Simulation summary

Crystal	Case	Theory	Remark	Result
reaction Ru(cymene)(chd)* → Ru(cyclo[CH2CHCHCHCHCH])(cymene)* + H* on Ru(0001) precovered with 5.0 O per nm²	1.59 nm² cell, chd: 1,3-cyclohexadiene, cymene: p-cymene	rev-vdW-DF2	this method missed its lab check on clean surfaces' barriers	activation energy (E<sub>a</sub>) relative to the adsorbed reactant state 0.86 eV; TS energy shift, covered minus clean surface, gas-referenced 0.42 eV
loss of one H atom from adsorbed SiH<sub>3</sub>N(CH<sub>3</sub>)<sub>2</sub> to the Co/Si-terminated CoSi<sub>2</sub>(110) surface, leaving SiH<sub>2</sub>N(CH<sub>3</sub>)<sub>2</sub>* and H*	-	optB88-vdW//rev-vdW-DF2	the same calculation in rev-vdW-DF2 missed its lab check; an adsorbed state has a lower form, perhaps behind a barrier; it probably has a faster way to split; DFT didn't follow the whole path	activation energy (E<sub>a</sub>) relative to the adsorbed reactant state 0.08 eV